Calculated properties

Crystal & Space group & Theory & Volume per atom [Å³ per atom] \\
\hline
SrZr(BO$_3$)$_2$ & R-3, #148 & r2SCAN0 & 12.1 \\
Zr7O11N2 & P1 & r2SCAN+rVV10 & 11.7 \\
In2AlP3 & I-4m2 & r2SCAN+rVV10 & 23.6 \\
Lu$_{12}$Ta$_3$MoO$_{28}$ & P1, #1 & r²SCAN & 12.7 \\